DFT results

HfWO<sub>5</sub> (space group Pmn2<sub>1</sub>)
functional: PBE
unit cell dimension a: 3.861 angstrom
unit-cell parameter b: 3.947 angstrom
lattice parameter c: 13.35 angstrom
theoretical density: 7.223 g/cm3
mean nearest-neighbour (NN) spacing: 1.903 angstrom
minimum first-shell distance around W: 1.780 angstrom

HfZrTi<sub>2</sub>O<sub>8</sub> (space group C222), (001)-plane biaxial strain: +1.5%, cell clamped out of plane
functional: PBEsol+U
strain energy E<sub>s</sub>: 6.803 meV per atom
direction-averaged in-plane stress σ<sub>ip</sub> (positive for tension): 5.536 GPa

MgZnO<sub>2</sub> (space group Cm), +0.75% [100] uniaxial strain
functional: PBE
direction-averaged hole mass m<sub>h</sub> (harmonic mean): 0.858 m_0
strain energy E<sub>s</sub>: 0.218 meV per atom
axial stress under uniaxial loading (tensile positive): 0.875 GPa

pyrite-type PdSe<sub>2</sub>, (111)-plane biaxial strain: -1.5%, cell clamped out of plane
functional: PBE
electronic DOS in a window of about ±0.4 eV centered on the Fermi energy: 0.555 states/eV per atom
strain energy E<sub>s</sub>: 5.552 meV per atom
direction-averaged in-plane stress σ<sub>ip</sub> (positive for tension): -2.994 GPa

SnGeSb4Te8, sheet, -1.6% uniaxial strain in its plane, at right angles to a shortest lattice vector
functional: HSE06
theoretical electronic band gap: 0.37 eV

GeSb2Te4, sheet
functional: PBE
CBM effective mass: 0.09 m_0

Ag<sub>2</sub>CuSn (space group Pmm2)
functional: PBE
electronic DOS in a window of about ±0.2 eV centered on the Fermi energy: 0.258 states/eV per atom

CoAgCu<sub>4</sub> (space group Cm)
functional: LDA
theoretical electronic band gap: 0.00 eV